Simulation summary

We ran revPBE on Re₂SeTe₃ [P3m1, #156] and found that its density of states within about 0.2 eV of the Fermi level is 0.724 states/eV per atom, its spin polarisation near the Fermi level is 34.97 % and its largest spin moment on one atom is 0.780 μB.